[PBE0-D3(BJ)//ωB97X-D3(BJ)] the gas-phase dissociative ionization e⁻ + SnH(SiH3) → SnH⁺ + SiH3 + 2 e⁻ (remark: not checked against measurements): thermochemical threshold Eth(0 K) = 9.52 eV
[r2SCAN-D4//ωB97X-D3(BJ)] gas-phase dissociative electron attachment e⁻ + ZnMe(OEt) → ZnMe + OEt⁻ (remark: not checked against measurements): thermochemical threshold Eth(0 K) = 2.03 eV
[B2GP-PLYP-D3(BJ)//ωB97X-D3(BJ)] FeO⁻ formation by electron attachment to gas-phase FeOCl with loss of a neutral chlorine atom (remark: not checked against measurements; a ground state's spin is unsure): thermochemical threshold Eth(0 K) = 2.77 eV
[r2SCAN-D4//ωB97X-D3(BJ)] dissociative electron ionisation of an isolated MoF₂Cl₃ molecule into MoF₂Cl₂⁺, atomic chlorine and 2 outgoing electrons (remark: not checked against measurements): thermochemical threshold Eth(0 K) = 11.42 eV
[PBE0-D3(BJ)//ωB97X-D3(BJ)] the gas-phase dissociative ionization e⁻ + AlMe(OH)2 → Al(OH)2⁺ + CH3 + 2 e⁻ (remark: not checked against measurements; a structure keeps a stray imaginary mode): thermochemical threshold Eth(0 K) = 10.83 eV
[B2GP-PLYP-D3(BJ)//ωB97X-D3(BJ)] gas-phase dissociative electron attachment e⁻ + PH2(NEtMe) → PH2 + NEtMe⁻ (remark: not checked against measurements): thermochemical threshold Eth(0 K) = 2.16 eV
[ωB97M-V//ωB97X-D3(BJ)] gas-phase dissociative ionization e⁻ + Ru(EtCp)Et(CO) → Ru(EtCp)Et + CO⁺ + 2 e⁻ (remark: not checked against measurements): thermochemical threshold Eth(0 K) = 16.25 eV
[B2GP-PLYP-D3(BJ)//ωB97X-D3(BJ)] the gas-phase ion-pair formation e⁻ + HC3N → NCC⁻ + CH⁺ + e⁻, parent molecule: cyanoacetylene (remark: not checked against measurements): thermochemical threshold Eth(0 K) = 17.37 eV
[CCSD(T)//ωB97X-D3(BJ)] fragmentation of a free GeBr molecule into Ge⁺ + Br⁻ by inelastic electron scattering (remark: not checked against measurements): thermochemical threshold Eth(0 K) = 7.95 eV
[B2GP-PLYP-D3(BJ)//ωB97X-D3(BJ)] the gas-phase dissociative ionization e⁻ + RhBr(CO)3 → Rh(CO)3⁺ + Br + 2 e⁻ (remark: not checked against measurements): thermochemical threshold Eth(0 K) = 10.80 eV
[CCSD(T)//ωB97X-D3(BJ)] gas-phase ion-pair dissociation e⁻ + SiCl₂(OSiH₃) → SiCl(OSiH₃)⁺ + Cl⁻ + e⁻ (remark: not checked against measurements): thermochemical threshold Eth(0 K) = 8.31 eV
[PBE0-D3(BJ)//ωB97X-D3(BJ)] electron-induced breakup of a free CO(OH)₂ molecule into structurally rearranged HOCO₂⁺, a neutral hydrogen atom and 2 outgoing electrons, parent molecule: carbonic acid (remark: a structure keeps a stray imaginary mode): thermochemical threshold Eth(0 K) = 16.05 eV
[B2GP-PLYP-D3(BJ)//ωB97X-D3(BJ)] gas-phase dissociative ionization e⁻ + CuH(acac) → CuH + acac⁺ (rearranged) + 2 e⁻, acac: acetylacetonato (remark: not checked against measurements): thermochemical threshold Eth(0 K) = 10.44 eV
[B2GP-PLYP-D3(BJ)//ωB97X-D3(BJ)] gas-phase dissociative ionization e⁻ + ZrMeCl3 → ZrCl3 + CH3⁺ + 2 e⁻ (remark: not checked against measurements): thermochemical threshold Eth(0 K) = 12.77 eV
[B2GP-PLYP-D3(BJ)//ωB97X-D3(BJ)] gas-phase dissociative electron attachment e⁻ + ZnMe(vinyl) → ZnMe⁻ + C2H3 (remark: not checked against measurements): thermochemical threshold Eth(0 K) = 2.70 eV
[PBE0-D3(BJ)//ωB97X-D3(BJ)] the gas-phase dissociative electron attachment e⁻ + Ga(O)Me → GaO + CH3⁻ (remark: not checked against measurements): thermochemical threshold Eth(0 K) = 2.90 eV